DFT results

LaAgCdSb<sub>2</sub> (lanthanum silver cadmium antimonide) [P3m1], at 2 GPa by MS2 => calculated band gap E<sub>g</sub> 0.18 eV
Zn<sub>3</sub>Sc<sub>2</sub>Os intermetallic [P4/mmm] by hybrid DFT (HSE06) => calculated band gap E<sub>g</sub> 0.00 eV
Ca<sub>4</sub>TaNbN<sub>6</sub> (calcium tantalum niobium nitride) [C2] by HISS => calculated band gap E<sub>g</sub> 2.71 eV
NaLiZnSe₂ [Cm, #8] by GW (G₀W₀@PBE) => calculated band gap E<sub>g</sub> 2.55 eV
Co<sub>2</sub>GaGe<sub>2</sub> (cobalt gallium germanide) [P-3m1] by PBEsol+DMFT => calculated band gap E<sub>g</sub> 0.00 eV
Pb<sub>2</sub>SiGe<sub>2</sub>C [P3m1] by hybrid DFT (HSE06) => calculated band gap E<sub>g</sub> 0.00 eV
HfVC (hafnium vanadium carbide) [Fmmm] by PBEsol+DMFT => calculated band gap E<sub>g</sub> 0.00 eV
NaGeO<sub>6</sub>I [P312], -3% biaxial strain in the (0001) plane, other dimensions held by DFT (PBEsol) => calculated band gap E<sub>g</sub> 3.00 eV